{"compound": "cyclo[C(CCH)CHCH(O)CHCHCH](ads) + O(ads) → cyclo[C(CC)CHCH(O)CHCHCH](ads) + OH(ads) on Mo(111)", "method": "rev-vdW-DF2", "length of the breaking C-H bond in the transition state [Å]": 1.43, "H-O bond length in the transition state (forming bond) [Å]": 1.37, "ν_imag of the transition state (magnitude, slab frozen) [1/cm]": 1417, "net Bader charge of the adsorbate at the transition state [e]": -3.47, "zero-point energy contribution to the forward activation barrier [eV]": -0.13}
{"compound": "amorphous InGaZnO4", "system": "Zn atom (neighbours O at 2.00, 2.09, 2.09 and 2.17 Å; H at 1.71 Å; nearest metal In at 3.01 Å; 1.71 Å from the defect) at an O vacancy holding two H (charge 0; as two H on metals; the missing O was bonded to 2 Ga and 1 Zn; nearest metals Ga at 1.9 Å, Zn at 2.1 Å, Ga at 2.5 Å, Ga at 3.1 Å and Zn at 3.4 Å)", "method": "HSE06 on r2SCAN geometries", "remark": "such values missed their lab check; a learned potential made the glass", "C_Q(⁶⁷Zn) [MHz]": 14.9, "quadrupolar asymmetry": 0.80}
{"compound": "non-crystalline In–Ga–Zn oxide with [In]:[Ga]:[Zn] = 2:1:1", "system": "O atom (bonded to 1 In, 1 Ga and 1 Zn; 3.60 Å from the defect) at interstitial H (charge -1; as a hydroxyl; nearest metals In at 2.4 Å, In at 2.6 Å, Zn at 2.6 Å, In at 2.6 Å and In at 3.3 Å)", "method": "LAK on r2SCAN geometries", "remark": "such values missed their lab check; a learned potential made the glass; it may ionize in a larger cell; metals trap two of the electrons, and in HSE06 such forms are almost never as stable as charge +1", "¹⁷O C_Q [MHz]": 5.29}
{"compound": "the aqueous cleavage of the Ga-O bond of Ga(OH)2(H2O)-OGa(OH)2(H2O) (a cluster model of Ga2O3) by H2O2 (keeping its O-O bond)", "system": "3 further explicit waters, etchant at 1 mol/L, a path on which the metal first binds the new group", "method": "ωB97M-V/SMD//B3LYP-D4", "remark": "this method missed its lab check; includes the metal's uptake of water; the metal may hold too few waters; forms with a further bridge, which can be much lower, were left out", "Eel(reactant complex) − Eel(separated reactants) [kJ/mol]": -76.0, "electronic energy of TS1 (Ga–O bond formation) relative to the isolated reactants [kJ/mol]": -58.3, "electronic energy change from the separated reactants to the first intermediate (metal bearing a new group other than water, bond still intact) [kJ/mol]": -59.0, "electronic energy ΔE of the second TS (transfer of 2 H) measured from the separated reactants [kJ/mol]": -56.4, "electronic energy of the second intermediate (bond intact, new non-water ligand on the metal) relative to separated reactants [kJ/mol]": -78.8, "third-step (Ga–O bond scission) transition-state electronic energy relative to the reactants at infinite separation [kJ/mol]": -44.0}
{"compound": "cristobalite-like GeSe2", "space_group": "No. 122", "system": "interstitial P (P_i)", "method": "HSE06", "remark": "a lower state may be missing; this method missed its lab check on levels", "zero-phonon line for electron capture in charge state 0 [eV]": 1.35, "relaxation energy for electron capture in charge state 0 [eV]": 0.68, "mean phonon energy ħω for electron capture at q = 0 [meV]": 12, "lower bound on the HR factor for electron capture at charge 0": 59.1, "classical electron capture barrier ΔEb (initial charge 0) [eV]": 0.16, "Eem (radiative e⁻ capture, initial charge 0) [eV]": 0.67}
{"compound": "threefold-coordinated Ge with a dangling bond, bonded to two Ge and one Si, near the interface of SiO2 on strain-relaxed Si0.25Ge0.75(001)", "system": "0.5 Å from interface 2 on the Si0.25Ge0.75 side", "method": "HSE06", "remark": "one site in one model; one charge is only metastable; this method failed its lab check on Si and SiC", "ε_vert(+1→0) − E_VBM(Si0.25Ge0.75) [eV]": 0.11, "Franck-Condon relaxation energy in charge state 0 after the vertical transition from +1 [eV]": 0.65, "ΔQ (+1/0) [amu^½ Å]": 4.7}
{"compound": "CoAl", "space_group": "Pm-3m", "method": "PBEsol", "remark": "not checked against measurements", "area-normalised bulk conductance in the ballistic limit ([100] direction, 300 K) [×10¹⁵ S/m²]": 0.486}
{"compound": "the aqueous equilibrium [Pd(NH3)3(H2O)]²⁺ ⇌ [Pd(NH3)3(OH)]⁺ + H⁺", "method": "LC-ωPBE-D3(BJ)/SMD//B3LYP-D4 with no outer waters and a literature proton hydration energy", "remark": "the same calculation in ωB97M-V/SMD missed its lab check; the method's mean absolute error on like measurements is 4.1 log units", "pKa value at 25 °C": 7.5}
{"compound": "gaseous W(CF3)Cl5", "system": "name: pentachloro(trifluoromethyl)tungsten", "method": "ωB97X-D3(BJ)", "d(W–C) [Å]": 2.235, "shortest centre–ligand W–Cl bond distance [Å]": 2.241, "longest center-to-ligand W–Cl distance [Å]": 2.326, "smallest ∠(C–W–Cl) [deg]": 75, "maximum bond angle θ(C-W-Cl) [deg]": 155, "smallest ∠(Cl–W–Cl) [deg]": 80}
{"compound": "RuAl", "space_group": "No. 221", "system": "B bound to the Al vacancy, B adjacent to 8 Ru and 6 Al, including the cost of creating the vacancy, alpha-rhombohedral boron as B source, elemental reservoir for the removed Al", "method": "PBEsol on rescaled r2SCAN geometries", "remark": "not checked against measurements", "heat of solution without zero-point correction [eV]": 1.97}
{"compound": "zincblende SiC", "system": "Pd atom occupying a C lattice site (PdC), charge state +2", "method": "r2SCAN + T-matrix", "remark": "not checked against measurements; the defect's scattering is probably a little low; a weak resonance can come from the cell's size", "frequency of resonant phonon scattering [THz]": 2.6}
{"compound": "W_4 on α-cristobalite SiO2(101) with 4.9 Cl/nm²", "method": "r2SCAN+rVV10", "remark": "this method missed its lab check; reactions weren't searched for, so a lower one may exist", "energy of the configuration with broken surface bonds relative to the lowest-energy intact one [eV]": -3.24}
{"compound": "Si", "system": "F-vacancy pair (F_i–V_Si), charge 0, spin 1/2, about Cs symmetry, nucleus: Si with 3 Si at 2.32 to 2.33 Å, with the most spin", "method": "DD-PBE0 on HSE06 geometries", "atomic spin population (Voronoi partitioning) [electrons]": 0.503}
{"compound": "hydroxylated monoclinic HfO2(-111), with 2.3 terminal OH and 2.3 bridging OH per nm²", "system": "surface O atom (bonded to 3 Hf, and to Si of the adsorbate; 1.1 Å below the adsorbate-free surface's top heavy atom) beside intact adsorbed SiH3(NiPr2), coverage 0.76 per nm²", "method": "r2SCAN ΔSCF on r2SCAN+rVV10 geometries", "remark": "its lab check passed, but had no case like this", "EB(O 1s) (adsorbate-free surface E_vac = 0, calibrated to one experimental line) [eV]": 535.97, "binding energy offset of the oxygen 1s photoemission peak from the substrate's own peak [eV]": 0.76, "O 1s CLS in the initial-state approximation, relative to the substrate peak [eV]": 0.48, "final-state contribution to the O 1s core-level shift relative to the substrate peak [eV]": 0.28}
{"compound": "a regular Zn-O bond near the interface of amorphous HfO2 on amorphous InGaZn4O7", "system": "1.9 Å into the amorphous InGaZn4O7 from interface 2, total charge 0, reaction: Zn-O + H2O → Zn-OH + H-O", "method": "HSE06", "remark": "one path at one site in one model; not checked against measurements", "ΔEIS vs. neutral site + H2O(g) [eV]": -0.26, "transition-state energy relative to the isolated neutral site and gas-phase H2O [eV]": 0.57, "final-state energy relative to the isolated neutral site and gas-phase H2O [eV]": 0.21}
{"compound": "Si3Ge (P-4m2) with In on 6.25% of the Ge sites (7.5×10²⁰ cm⁻³)", "system": "ordered alloy, periodic array of neutral dopants, at the undoped r2SCAN lattice, no spin-orbit coupling", "method": "LAK on r2SCAN geometries", "remark": "not checked against measurements", "p/NA": 1}
{"compound": "water-induced Si–Ge bond scission in aqueous Si(GeH3)2F-GeH3 (a molecular model of SiGe)", "system": "microsolvated by 3 additional waters, in pure water, associative channel", "method": "ωB97M-V/C-PCM//B3LYP-D4", "remark": "this method missed its lab check; the change with temperature is unreliable; ωB97M-V's barriers for Ge and SiGe are far above those from measured etch rates", "common logarithm of the transition-state theory (TST) rate per bond per second in pure water at 80 °C": -2.4, "common logarithm of the transition-state theory (TST) rate per bond per second in pure water at 160 °C": -1.1}
{"compound": "adsorbed TaCl5 on a fluorinated wz-ZnO (10-10) surface carrying 11.9 F atoms per nm²", "system": "non-dissociative adsorption, θ = 0.75 nm⁻²", "method": "r2SCAN+rVV10", "remark": "the surface is metastable, as it has a lower form; at best metastable, as a reacted form is lower in r2SCAN+rVV10; a bond of the surface opens", "shortest Cl-Zn bond length between adsorbate and surface [Å]": 2.46, "shortest Ta-F bond length between adsorbate and surface [Å]": 1.94, "largest change in d(Ta–Cl) from the free to the adsorbed molecule [Å]": 0.336}
{"compound": "gas-phase RuF2 fragmenting into RuF and atomic fluorine", "method": "ωB97M-V//ωB97X-D3(BJ)", "remark": "not checked against measurements", "0 K bond dissociation energy [eV]": 5.04}
{"compound": "wurtzite-structure AlN with 16.7% of its cation sites occupied by La", "system": "(0001)-oriented film at -3% biaxial strain, single Al40La8N48 special quasirandom structure", "method": "PBEsol", "remark": "not checked against measurements", "open-circuit LA velocity along c, vL^D [km/s]": 8.80}
{"compound": "bare TiN(100)", "system": "tetrakis(dimethylamido)molybdenum adsorbed, 1.16 nm² cell", "method": "transition-state theory on optB88-vdW//r2SCAN+rVV10", "remark": "not checked against measurements; crowded by its periodic images", "Ea(molecular desorption, 250 °C) in the Arrhenius rate law [eV]": 2.73, "log10 of the molecular desorption rate constant in s⁻¹ at 150 °C": -10.1, "log10 of the molecular desorption rate constant in s⁻¹ at 250 °C": -3.9, "log10 of the molecular desorption rate constant in s⁻¹ at 350 °C": 0.3, "log10 of the molecular desorption rate constant in s⁻¹ at 450 °C": 3.3}
{"compound": "TiAl", "space_group": "P4/mmm", "system": "interstitial B, under 1 bar each of B2H6 and H2, if no compound forms", "method": "r2SCAN", "remark": "not checked against measurements; run without spin, though r2SCAN would give the crystal moments; beyond the dilute limit, so only a formal value", "common logarithm of the equilibrium B-to-host atom ratio in solid solution at 100 °C": 4.5, "common logarithm of the equilibrium B-to-host atom ratio in solid solution at 400 °C": 4.6, "common logarithm of the equilibrium B-to-host atom ratio in solid solution at 800 °C": 4.8}
{"compound": "Rh(acac)3* → Rh(acac)2* + acac* on Si-precovered Rh(111) (10.2 Si/nm²)", "system": "1.57 nm² cell, acac: acetylacetonate", "method": "rev-vdW-DF2", "remark": "this method missed its lab check on clean surfaces' barriers; the saddle is mainly another motion than the bond's breaking", "barrier height from the adsorbed reactant to the transition state [eV]": 0.42, "Ea,app (from the gas-phase reactant) [eV]": -1.53}
{"compound": "NiAl", "space_group": "No. 221", "system": "free-standing (110) nanofilm (thickness 0.2 nm), 1-atomic-layer slab", "method": "PBEsol on rescaled r2SCAN geometries", "Fermi-level DOS per atom [states/(eV atom)]": 0.532}